At the LDA level, orthorhombic Al2YB2N5 (space group Imm2, No. 44) shows a V/N of 9.2 Å3/atom.